Simulation summary

crystal; symmetry; case; method; remark; result
Ni2Al3; No. 164; substitutional Si impurity at the Al site, Al site with multiplicity 1 and Wyckoff letter a; DFT (r2SCAN); not checked against measurements; "formation energy relative to that of Si's most stable site (extreme Ni-rich limit, where a native defect costs no energy) 0.00 eV; formation energy relative to that of Si's most stable site (extreme Al-rich limit, where a native defect costs no energy) 0.03 eV; formation energy relative to that of Si's most stable site (chemical potentials midway between their two extremes) 0.00 eV"
Mo3Al; No. 223; substitutional Si impurity at the Mo site; RPBE; not checked against measurements; "formation energy relative to that of Si's most stable site (extreme Mo-rich limit, where a native defect costs no energy) 3.08 eV; formation energy relative to that of Si's most stable site (extreme Al-rich limit, where a native defect costs no energy) 0.57 eV; formation energy relative to that of Si's most stable site (chemical potentials midway between their two extremes) 1.82 eV"
Ru2Al3; I4/mmm; Si on Ru's site; DFT (r2SCAN); not checked against measurements; "formation energy relative to that of Si's most stable site (extreme Ru-rich limit, where a native defect costs no energy) 4.50 eV; formation energy relative to that of Si's most stable site (extreme Al-rich limit, where a native defect costs no energy) 0.95 eV; formation energy relative to that of Si's most stable site (chemical potentials midway between their two extremes) 2.72 eV"
CuAl; No. 12; substitutional Si impurity at the Cu site, Cu site, Wyckoff position 4i, nearest neighbor Al at 2.49 Å, β = 125°; DFT (r2SCAN); not checked against measurements; "formation energy relative to that of Si's most stable site (extreme Cu-rich limit, where a native defect costs no energy) 1.00 eV; formation energy relative to that of Si's most stable site (extreme Al-rich limit, where a native defect costs no energy) 0.27 eV; formation energy relative to that of Si's most stable site (chemical potentials midway between their two extremes) 0.55 eV"
Al3Nb (niobium trialuminide); No. 139; substitutional Si impurity at the Al site, Al site, Wyckoff position 4d, Al3Ti-type (D0_22); DFT (r2SCAN); not checked against measurements; "formation energy relative to that of Si's most stable site (extreme Al-rich limit, where a native defect costs no energy) 0.00 eV; formation energy relative to that of Si's most stable site (extreme Nb-rich limit, where a native defect costs no energy) 0.00 eV; formation energy relative to that of Si's most stable site (chemical potentials midway between their two extremes) 0.00 eV"
RhAl (rhodium aluminide); No. 221; substitutional Si impurity at the Rh site; DFT (PBEsol); not checked against measurements; "formation energy relative to that of Si's most stable site (extreme Rh-rich limit, where a native defect costs no energy) 4.63 eV; formation energy relative to that of Si's most stable site (extreme Al-rich limit, where a native defect costs no energy) 0.96 eV; formation energy relative to that of Si's most stable site (chemical potentials midway between their two extremes) 2.80 eV"
Al3Ti (titanium trialuminide); No. 139; substitutional Si impurity at the Ti site, tetragonal D0_22-ordered, space group I4/mmm (No. 139); RPBE; not checked against measurements; "formation energy relative to that of Si's most stable site (extreme Al-rich limit, where a native defect costs no energy) 0.78 eV; formation energy relative to that of Si's most stable site (extreme Ti-rich limit, where a native defect costs no energy) 3.17 eV; formation energy relative to that of Si's most stable site (chemical potentials midway between their two extremes) 1.97 eV"